DFT results

Nb substituting for Ta in amorphous Ir<sub>45</sub>Ta<sub>55</sub>, unweighted average over sites / RPBE on r2SCAN geometries (remark: the same calculation in r2SCAN missed its lab check; a learned potential made the glass; only 2 sites gave a value; sites were chosen for an easy hop of the host's atom) / activation energy of the vacancy hop relative to Ta's own (barrier difference less binding): -0.12 eV
Au substituting for Ta in amorphous Ni<sub>50</sub>Ta<sub>50</sub>, unweighted average over sites / PBEsol on r2SCAN geometries (remark: the same calculation in r2SCAN missed its lab check; a learned potential made the glass; only 2 sites gave a value; sites were chosen for an easy hop of the host's atom) / activation energy of the vacancy hop relative to Ta's own (barrier difference less binding): 0.16 eV
Sb on Ta's site in amorphous Cu50Ta50, mean over sites / PBEsol on r2SCAN geometries (remark: the same calculation in r2SCAN missed its lab check; a learned potential made the glass; only 2 sites gave a value; sites were chosen for an easy hop of the host's atom) / activation energy of the vacancy hop relative to Ta's own (barrier difference less binding): -0.41 eV